DFT results

With rev-vdW-DF2, we obtain for gaseous Nd(C12H22NO2)3 (C12H22NO2 has SMILES CCC(C=C([O-])C(C)(C)C)=NCCOC) (from the P-1 crystal, 2 f.u. per primitive cell) a lowest harmonic wavenumber of 21 cm-1.
With rev-vdW-DF2, we obtain for gaseous Ti(C4H12AsClN2)(NMe2)Cl3 (C4H12AsClN2 has SMILES CN(C)[As](Cl)N(C)C) (from the P21/c crystal, 4 f.u. per primitive cell) a lowest harmonic wavenumber of 51 cm-1.
Calculations on gaseous Hf2(C6H15NSi)2(NMe2)4 (C6H15NSi has SMILES CC(C)(C)[Si](C)(C)[N-2]) (from the P21/c crystal, 2 f.u. per primitive cell) with rev-vdW-DF2 yield a lowest harmonic wavenumber of 12 cm-1.